Calculated properties

Q: What does a dielectric-dependent hybrid with spin–orbit coupling give for the junction between PbTiO$_3$ and KNbO$_3$ on SrTiO$_3$(001)?
A: The valence band lineup (first layer measured from the second layer) is 1.111 eV, the calculated energy gap of the first layer is 2.410 eV and the calculated energy gap of the second layer is 2.983 eV.

Q: What does r²SCAN with HSE06 band edges give for HfB$_2$/ZnSe(001) (remark: this method failed a lab check: a barrier's change between two contacts on one III–V crystal; this method failed a lab check: a barrier's change between two nitrides or other such compounds on Si or Ge)?
A: The electron barrier height is 1.01 eV and the hole barrier height is 1.28 eV.

Task: estimate the r²SCAN result for Al$_2$O$_3$ covered by crystalline Zr$_3$WN$_4$, interfacial oxygen 7 nm⁻² (remark: a learned potential made the glass; this method failed its lab check).
Answer: eWF 4.861 eV

Q: What does r²SCAN+rVV10 with HSE06 band edges give for an AlAs(100) (F$\bar{4}$3m)/Ba$_2$ZnO$_3$(001) (C2/c) junction?
A: The valence band lineup (film measured from the substrate) is 2.30 eV and the conduction band lineup (film measured from the substrate) is -0.19 eV.

Task: estimate the r²SCAN+rVV10 with HSE06 band edges result for P-3m1 Ni2In3(10-10) on Fm-3m Rb2Te(111) (remark: this method failed a lab check: a barrier's change between two metals on one substrate).
Answer: electron barrier height 0.81 eV and hole barrier height 1.71 eV

Q: What does HSE06 with spin–orbit coupling give for the junction between ZnSe and Zn$_{0.5}$Mg$_{0.5}$S$_{0.75}$Te$_{0.25}$ on GaAs(001)?
A: The conduction band lineup (second layer measured from the first layer) is 0.286 eV, the valence band lineup (first layer measured from the second layer) is 0.029 eV, the calculated energy gap of the first layer is 2.318 eV and the calculated energy gap of the second layer is 2.633 eV.

Task: estimate the r²SCAN result for HfO$_2$ covered by Sn$_3$Ni (remark: a learned potential made the glass; this method failed a lab check: effective work function on HfO₂).
Answer: eWF 4.216 eV

Q: What does r²SCAN+rVV10 give for a film of ZnS(10$\bar{1}$0) (P6$_3$mc) [4H polytype] on SnS$_2$(0001) (P$\bar{3}$m1)?
A: The interface separation energy is 0.29 J/m2, the shortest interatomic distance across the interface is 2.53 Å and the interface dipole barrier is 0.53 eV.